compound	symmetry	case	method	remark	result
Ag3TeS3	P2_1/m	-	GGA-PBEsol	-	density of states within about 0.4 eV of the Fermi level 0.237 states/eV per atom
Mo3Re2S10	Cm	neutral Re monovacancy (site 2 of 2), 30 atoms per supercell	HSE06+D3(BJ)	doubtful: the average over energy may be far from the value at the Fermi level itself, and can even change the other way	density of states within about 0.4 eV of the Fermi level 0.210 states/eV per atom
ScAu2Zn	Fm-3m	Nb-for-Sc substitution, 12.5% Nb-doped	r2SCAN+SOC	-	density of states within about 0.4 eV of the Fermi level 0.439 states/eV per atom
Nb2MoCu	P4/mmm	neutral Nb-on-Cu antisite defect, 32 atoms per supercell	r²SCAN	-	density of states within about 0.4 eV of the Fermi level 0.741 states/eV per atom
Pt2Si	I4/mmm	Sb substituting for Pt, 1 in 16	r²SCAN	-	density of states within about 0.4 eV of the Fermi level 0.355 states/eV per atom
Sc5CSe4	I4/m	P-for-Se substitution, substituted fraction x = 1/12	HSE	-	density of states within about 0.4 eV of the Fermi level 0.350 states/eV per atom
Ca3Mg2Al	P2/m	-	HSEsol	-	density of states within about 0.4 eV of the Fermi level 0.572 states/eV per atom
BaMg6AgAu3	Amm2	-	r²SCAN	-	density of states within about 0.4 eV of the Fermi level 0.473 states/eV per atom; energy of mixing from BaMg6Ag4 and BaMg6Au4 in the P-6m2 structure -7.055 meV/atom